DFT results

| Crystal | Space group | Case | Method | Nearest-neighbor Be-N distance (charge state 0) [angstrom] | Displacement of Be from the lattice site in charge state 0 [angstrom] | Nearest-neighbor Be-N distance (charge state -1) [angstrom] | Displacement of Be from the lattice site in charge state -1 [angstrom] |
|---|---|---|---|---|---|---|---|
| GaAl7N8 | Cm | Be on Al's site, an ordered alloy, on the 4b site with 4 N neighbours at a mean 1.89 Å | HSE06 | 1.70 | 0.42 | 1.81 | 0.02 |